DFT results

DFT-HSE06 gives ordered Mg0.125Cd0.875Se0.5Te0.5 in Cm, #8 (close pair) (remark: doubtful: the cells may differ in a second way, such as a distortion that only some of them made, so their differences needn't come from the stated change) an energy change ΔE on forming the pair from isolated defects of -0.207 eV.
HSEsol predicts that a neutral rhodium vacancy defect (Vac_{Rh}) (site 3 of 3) in Rh5Sc6Ge in Immm, #71 (24-atom cell) has a density of states within about 0.4 eV of the Fermi energy of 0.396 states/eV per atom.